With vdW-DF, we obtain for Pd substituting for Ni in NiWO4 (space group P2/c) (12.5% Pd) (remark: not the ground state) a net magnetic moment of the simulation cell (spin only) of 12 μ_B and a maximum site-projected spin moment of 1.558 μ_B.
With r²SCAN, we obtain for Ag2 Al1(001) surface (space group P4/nmm, #129) (12.0-Å-thick slab) an electronic density of states near the Fermi level (within about 0.2 eV) of 0.397 states/eV per atom.